Simulation summary

- amorphous Ga-Zn mixed oxide with a molar Ga-to-Zn ratio of 1:1, O atom (neighbours Ga at 1.90 Å (which has 4 O), Zn at 1.99 Å (4 O), Zn at 2.00 Å (4 O), Zn at 2.04 Å (3 O); 3.24 Å from the defect) at an O vacancy with one H 2.5 Å away (charge 0; as H on metal; the missing O was bonded to 1 Ga and 2 Zn; the metals nearest to the vacant site are Ga at 1.6 Å, Zn at 1.7 Å, Zn at 2.3 Å, Ga at 3.2 Å and Ga at 3.4 Å): HSE06 on r2SCAN geometries (remark: a learned potential made the glass; this form is never the stable one in HSE06) net s spin on the atom (in its PAW sphere) 0.003 electrons, net p spin on the atom (in its PAW sphere) 0.037 electrons
- bare rutile TiO2(110), ordered monolayer of the carboxylic acid C9H18O2 (R-COOH → RCOO* + H*, R = octyl, H* on a surface anion), 2.61 molecules per nm², 1 per cell: optB88-vdW on rev-vdW-DF2 geometries (remark: this kind of calculation missed its lab check; sensitive to the slab's thickness; such changes were mostly too negative) change in work function on coating (the step in the vacuum level, with no band bending) -1.42 eV
- bare rutile SnO2(110), ordered monolayer of the amine C18H39N (R-NH2 → RNH2*, R = octadecyl): optB88-vdW on rev-vdW-DF2 geometries (remark: this kind of calculation missed its lab check; sensitive to the slab's thickness; at one density or more, not every molecule is bonded to the surface) packing density with the lowest energy per molecule (out of 2.33, 3.11 and 4.66) 2.33 molecules/nm²
- O transfer from adsorbed O$_3$ to the surface, leaving adsorbed O$_2$, on Ru(0001) already bearing 1.9 MeCp ligands per square nanometer, 1.59 nm² cell: harmonic transition-state theory on r2SCAN+rVV10//rev-vdW-DF2 (remark: the same calculation in rev-vdW-DF2 missed its lab check on clean surfaces' barriers; an adsorbed state may be short-lived; no saddle, as the path falls straight to the products; may be too fast, as any rise to the separated fragments isn't counted; a reactant or product has no intact minimum) log10 of the backward rate constant in s⁻¹ (300 °C, per site at unit coverages) -12.5
- SiH$_2$Cl$_2$ adsorbed on TiN(111) terminated by a complete F layer on the sites of the next N layer, coverage 1.08 per nm², intact: vdW-DF2 (remark: not checked against measurements; an idealized termination) adsorption energy (negative if bound) -0.32 eV
- gas-phase reaction MoCp2 + Si(OH)(CH3)(OSiH3)2 → MoH(OSi(CH3)(OSiH3)2)Cp2, second reactant: a molecular model of a silanol beside a methyl; surface modeled: a low-k organosilicate: ωB97X-D3(BJ) activation entropy at 298 K and 1 bar (from separated reactants, triplet path) -209.9 J/(mol K), zero-point contribution to the activation enthalpy (from separated reactants, triplet path) -0.7 kJ/mol
- amorphous phase of In-Ga-Zn-O with 2:3:1 cation stoichiometry, Ga atom (bonded to 4 O; 2.40 Å from the defect) at interstitial H (charge -1; as H on metal; nearest metals Ga at 1.5 Å, Ga at 2.4 Å, Ga at 2.8 Å, Ga at 3.1 Å and Ga at 3.3 Å): LAK on r2SCAN geometries (remark: such values missed their lab check; a learned potential made the glass; usually not the lowest form at this charge; includes a lasting rearrangement of the glass) quadrupole coupling C_Q of ⁷¹Ga 19.3 MHz
- am-Ga$_2$O$_3$, O atom (bonded to 3 Ga; 2.92 Å from the defect) at interstitial H (charge -1; as H on metal; nearest metals Ga at 1.5 Å, Ga at 2.6 Å, Ga at 2.6 Å, Ga at 2.7 Å and Ga at 3.4 Å): r2SCAN (remark: such values missed their lab check; a learned potential made the glass; usually not the lowest form at this charge) quadrupole coupling C_Q of ¹⁷O 5.01 MHz, field-gradient asymmetry η 0.20
- zircon (ZrSiO$_4$), H interstitial defect next to Al on the Si site, charge +1, spin 1/2, about C1 symmetry, nucleus: H with 1 O at 0.98 Å and 1 Zr at 2.53 Å, part of the defect, 2.53 Å from the atom with the most spin: PBEsol on HSE06 geometries isotropic ¹H hyperfine coupling a 0.87 MHz, axial ¹H hyperfine coupling b (A∥ = a + 2b) 2.00 MHz, net spin on the atom (in its Voronoi cell) 0.001 electrons
- amorphous In-Zn mixed oxide with a molar In-to-Zn ratio of 1:5, O atom (bonded to 4 Zn; 3.47 Å from the defect) at interstitial H (charge -1; as H on metal; nearest metals Zn at 1.6 Å, Zn at 1.7 Å, Zn at 2.9 Å, Zn at 3.2 Å and Zn at 3.2 Å): r2SCAN (remark: such values missed their lab check; a learned potential made the glass; usually not the lowest form at this charge; includes a lasting rearrangement of the glass) quadrupole coupling C_Q of ¹⁷O -1.49 MHz, field-gradient asymmetry η 0.86
- the reaction Rh(MeCp)(chd)* + O* → Rh(cyclo[C(CH2)CHCHCHCH])(chd)* + OH* on Rh(111) precovered with 7.6 O per nm², 1.57 nm² cell, chd: 1,3-cyclohexadiene: RPBE//rev-vdW-DF2 (remark: the layer has a lower arrangement that the search missed; the layer rearranges into a higher form than its reference, and a lower one may exist; the search may have missed a lower arrangement of the layer; it binds differently on the clean surface; the clean surface's cell may differ in width) energy of the transition state less that on the clean surface, both relative to the gas 0.83 eV
- amorphous phase of In-Ga-Zn-O with 10:1:1 cation stoichiometry, Ga atom (bonded to 4 O; 1.50 Å from the defect) at an O vacancy (charge 0; the missing O was bonded to 2 Ga and 1 Zn; nearest metals Ga at 1.5 Å, Ga at 1.7 Å, Zn at 2.1 Å, Ga at 3.2 Å and In at 3.5 Å): HSE06 on r2SCAN geometries (remark: such values missed their lab check; a learned potential made the glass; it may ionize in a larger cell) quadrupole coupling C_Q of ⁷¹Ga -16.3 MHz
- Ta$_2$O$_5$ in non-crystalline form, reaction Ta-O + HCl → Ta-Cl + H-O of one molecule with one Ta-O bond, at one 2.01 Å bond picked for a low transition state, with the attacked Ta bonded to 5 O, and the leaving O to 3 Ta at angles of 100° and 141° to the bond, in the product: r2SCAN+rVV10 (remark: a learned potential made the glass; the attacked bond doesn't fully break) Bader charge of the attacked Ta 2.90 e, Bader charge of the leaving O -1.34 e, Bader charge of the molecule's Cl -0.60 e, Bader charge of the transferred H 0.65 e
- a-SiOₓ, x = 1.75, with a single Co interstitial, Fermi level at mid-gap: r2SCAN+rVV10 on r2SCAN geometries (remark: not checked against measurements; the glass is a bond-switching model) most stable charge state 0.00 e
- amorphous phase of In-Ga-Zn-O with 2:1:3 cation stoichiometry, Zn atom (bonded to 4 O at 1.93 to 1.99 Å), defect-free, quenched sample 3: r2SCAN with semicore states (remark: such values missed their lab check; a learned potential made the glass) quadrupole coupling C_Q of ⁶⁷Zn 26.5 MHz
- N(CH$_3$)$_2$ overlayer on the Al/Cu-terminated η2-CuAl(001) surface, indexed with b < c < a, 1.23 nm² cell: rev-vdW-DF2 (remark: not checked against measurements; the surface itself rearranges; may be far too high, as forms that rebuild the surface were set aside) mean formation energy per adsorbate (6.5 per nm², against CH4(g), NH3(g) and H2(g)) 1.72 eV
- (Ba, Mo):HfO$_2$, antipolar orthorhombic Pbca, Ba/(all cations) = 6.25%, Mo/(all cations) = 6.25%, stress-free, one quasi-random Hf28Ba2Mo2O64 cell: LDA (remark: not checked against measurements) energy relative to the polar Pca21 phase -11.6 meV per formula unit
- (Mg, Ti)-codoped w-GaN with Mg on 8.33% and Ti on 8.33% of cation sites, (0001) film at +2% biaxial strain, one quasi-random Ga40Mg4Ti4N48 cell, uniform polarization reversal through the layered hexagonal structure: r2SCAN+rVV10 volume per cation site (at the transition state) 21.97 Å³, c/a ratio (at the transition state) 1.453, calculated band gap (at the transition state) 1.8 eV
- diamond (carbon), W substitutional, net spin 1 μB at charge -1 and 0 μB at charge -2, in a metastable form at charge -1: HSE06 (remark: such energies were too low in their lab check) vertical emission energy if radiative (electron capture at charge -1) 1.64 eV, vertical photoionization energy (electron release from charge -2) 2.35 eV, vertical emission energy if radiative (hole capture at charge -2) 2.95 eV, vertical photoionization energy (hole release from charge -1) 3.66 eV
- (001)-oriented polar orthorhombic Hf$_{0.5}$Zr$_{0.5}$O$_2$ (space group Pca2_1) between short-circuited tantalum-terminated TaN(111) electrodes, 8 cation planes thick, ordered alloy, rock-salt TaN strained to fit the film, abrupt single-domain model, polarization counted from cubic fluorite, with 1/2 F added for each outermost cation at its top interface, polarized away from the top interface: PBEsol with a finer k-mesh on r2SCAN+rVV10 geometries (remark: the same calculation in HSE06 missed its lab check; an electrode reconstructed) electron barrier (interface that the polarization points away from) 1.13 eV, electron barrier (interface that the polarization points toward) 1.54 eV, hole barrier (interface that the polarization points away from) 2.92 eV, hole barrier (interface that the polarization points toward) 2.51 eV
- the aqueous cleavage of the Si-Si bond of Si(OH)3-SiH2PH2 (a cluster model of phosphorus-doped silicon) by F⁻, 3 further explicit waters, etchant at 1 mol/L, associative path: DLPNO-CCSD(T)/CBS//B3LYP-D4 plus ωB97M-V/SMD solvation (remark: this method missed its lab check) Gibbs energy barrier at 25 °C (largest rise from the reactants or any minimum reached first) 43.1 kJ/mol, log10 of the Eyring rate per bond in s⁻¹ (25 °C, 1 mol/L of etchant) 5.2
- dinickel silicide (space group Pnma, no. 62), diffusion of interstitial S: RPBE on rescaled r2SCAN geometries (remark: not checked against measurements; the small cell strains the interstitial, raising its energy; the small cell strains the saddle, raising its energy; an unconverged hop may be higher) migration barrier for diffusion along [010] (without zero-point energy) 0.14 eV, migration barrier for diffusion along [010] (with zero-point energy from r2SCAN) 0.13 eV
- aluminium antimonide (space group F-43m, no. 216), Be_Al at the Al core of the 30° Shockley partial dislocation, Burgers vector 1/6⟨112⟩, line along ⟨110⟩, glide plane (111), core structure: glide set, with its core atoms paired along the line, one defect per 17.5 Å of line: HSE06 on r2SCAN geometries (remark: not checked against measurements; includes the potential of a charged line, which depends on the cell) transition level above the bulk valence band (+1/-1, at the core) 0.79 eV
- indium gallium zinc oxide (space group P2/m, no. 10), O vacancy, Ga and Zn ordered in rows, charge +1, spin 1/2, on the O site with 3 In and 1 Zn at a mean 2.12 Å, about Cs symmetry, nucleus: In with 6 O at 2.15 to 2.21 Å, 5.81 Å from the atom with the most spin: PBEsol on HSE06 geometries (remark: this charge is never the stable one; the isotropic part lacks core polarization) isotropic ¹¹⁵In hyperfine coupling a 80.7 MHz, axial ¹¹⁵In hyperfine coupling b (A∥ = a + 2b) 0.40 MHz
- Hf$_{0.5}$Zr$_{0.5}$O$_2$:(La,H) in the polar Pca2₁ phase, 3.12% cation-site La and 1.56% anion-site H, stress-free, one quasi-random Zr16Hf15LaO63H cell, single domain, axis 1 the long one and 3 along the polarization as counted from fluorite: LDA (remark: not checked against measurements) elastic constant C11 399 GPa, elastic constant C22 394 GPa, elastic constant C33 376 GPa, elastic constant C23 135 GPa, elastic constant C13 129 GPa, elastic constant C12 165 GPa
- heavily sulfur-doped InN (P63mc, 6.25% of the nitrogen replaced, 2.0×10²¹ dopant atoms/cm³), periodic array of neutral dopants, at the undoped r2SCAN lattice, no spin-orbit coupling: LAK on r2SCAN geometries (remark: not checked against measurements) Fermi level above the conduction band edge 1.964 eV
- Br-exchanged Ge(100)-(2×1):H (one H per dimer atom) with 0.8 H per nm² converted to Br, 1.28 nm² cell: r2SCAN+rVV10 (remark: this method missed its lab check on level shifts) shift of the vacuum level from the unmodified surface (against the potential deep in the slab) 0.30 eV
- rhodium aluminide (space group Pm-3m, no. 221), vacancy-assisted Fe migration, on Al's site, paired with a vacancy of Al: RPBE on r2SCAN geometries (remark: the same calculation in r2SCAN missed its lab check) activation energy of diffusion at a fixed vacancy concentration 2.42 eV
- HCl-dosed clean amorphous HfO$_2$, 5.0 HCl/nm², recoil ejection of HfCl3 from the surface, kick along the outward normal to the group HfCl3 as a whole with ligands that it shared with its neighbours, which has 3 Hf-O and 2 Cl-Hf bonds to the surface and whose Hf lies 2.27 Å below the highest atom, 1.19 nm² cell at 0 K: r2SCAN (remark: not checked against measurements; a learned potential made the glass) frozen-atom removal energy (to take neutral HfCl3 far away with every atom frozen) 12.99 eV
- HfZrO4 (space group Pc), Sr on Hf's site next to Ti on Hf's site, polar orthorhombic phase, Hf and Zr in alternate (001) planes, charge -1, spin 1/2, about C1 symmetry, nucleus: Zr with 7 O at 2.02 to 2.40 Å, 2.1 Å from the atom with the most spin: r2SCAN on HSE06 geometries (remark: this charge is never the stable one) quadrupole coupling eQVzz/h of ⁹¹Zr 27.1 MHz, net spin on the atom (in its Voronoi cell) -0.012 electrons
- α-cristobalite SiO$_2$(101) with 4.9 Q³ silanols/nm², Hf atom (in C2H3Cl2HfO2; bonded to 2 O and 2 Cl, and to 2 O of the surface) of the adsorbed product of the step O-HfCl3* + AcOH → O-HfCl2(OAc)* + HCl (earlier: HfCl4 binds at O-H and loses Cl as HCl), coverage 0.61 per nm²: r2SCAN ΔSCF on r2SCAN+rVV10 geometries (remark: not checked against measurements; the product may have lower forms; less sure for a transition metal in a compound) core-level Hf 4f7/2 binding-energy shift (relative to Hf bonded to 4 Cl in gaseous HfCl4) -1.02 eV, initial-state part of the Hf 4f7/2 shift (relative to Hf bonded to 4 Cl in gaseous HfCl4) -0.46 eV, final-state (screening) part of the Hf 4f7/2 shift (relative to Hf bonded to 4 Cl in gaseous HfCl4) -0.56 eV
- 4H-SiC (space group P63mc), Re on Si's site, 4H polytype, charge +1, spin 1, on the quasi-cubic site of Si, about C3v symmetry, nucleus: Re with 4 C at 1.97 to 1.99 Å, part of the defect and with the most spin: PBEsol on HSE06 geometries (remark: transition-metal guests' couplings missed their lab check; the orbital term is left out, and may be large) axial ¹⁸⁷Re hyperfine coupling b (A∥ = a + 2b) 15.3 MHz